Simulation summary

| Crystal | Space group | Theory | Remark | Result |
|---|---|---|---|---|
| LaYPt4Sn2 | P-6m2 | DFT-r2SCAN | metallic, and in good metals electrons carry most of the heat | bulk/shear modulus ratio 2.75; vl 3.89 km/s; shear-wave speed cs 1.92 km/s; average speed of sound 2.16 km/s; Debye temperature TD 232 K; lower limit of lattice thermal conductivity 0.56 W/mK |
| CaLa2Ni4Ga2 | C2/m | DFT-r2SCAN | - | minimum nickel–gallium bond distance d_min 2.38 Å; minimum calcium–nickel bond distance d_min 2.82 Å; minimum lanthanum–nickel bond distance d_min 2.88 Å |
| La₂CdRhO₆ | P2₁/c | r2SCAN shifted to the HSE06 gap | - | photon energy hν at the 10 per micron onset of direct absorption 1.63 eV; η_max of an ideal 0.5 μm thick solar cell (direct transitions only) 19.9 % |
| Pd₄Pt₃Au | C2/m | DFT-r2SCAN | - | N(EF) 1.39 per eV per atom |